DFT results

a-In–Ga–Zn–O with cation ratio In:Ga:Zn = 2:1:1, In atom (with a share of the trapped electrons; neighbours O at 2.04, 2.15, 2.28 and 2.29 Å; nearest metal In at 2.78 Å; 2.05 Å from the defect) at an O vacancy holding one H (charge -1; as H on metal; the missing O was bonded to 3 In and 1 Zn; nearest metals In at 2.0 Å, In at 2.1 Å, Zn at 2.3 Å, In at 2.5 Å and Zn at 3.3 Å) | r2SCAN (remark: a learned potential made the glass; it may ionize in a larger cell; metals trap two of the electrons, and in HSE06 such forms are almost never as stable as charge +1; includes a lasting rearrangement of the glass) | gain of s electrons in the atom's sphere (relative to the same atom without the defect): 0.13